Compound & Case & Functional & Remark & Result \\
\hline
PCl3/(2×2)-O/Ir(111) with a quarter monolayer of fcc-site O & coverage 0.98 per nm², intact & r2SCAN+rVV10 & at best metastable, as a reacted form is lower in r2SCAN+rVV10 & shortest bond from adsorbate P to surface Ir 2.18 Å; largest change in P-Cl bond length on adsorption -0.021 Å \\
PF2 adsorbed on Al/Ir-terminated IrAl(110) & - & rev-vdW-DF2 & - & shortest bond from adsorbate P to surface Ir 2.25 Å; shortest bond from adsorbate P to surface Al 2.88 Å; F-P bond length within the adsorbate 1.60 Å \\